Simulation summary

Q: What does r2SCAN+rVV10 give for the 119Sn Mössbauer spectrum of Y4SnSbN (space group Cmcm)?
A: The Sn IS vs. CaSnO3 or SnO2 is 1.70 mm/s, the Sn quadrupole splitting is 0.34 mm/s, the electric field gradient Vzz at Sn is -4.07 ×10²¹ V/m² and the ηQ(Sn) is 0.08.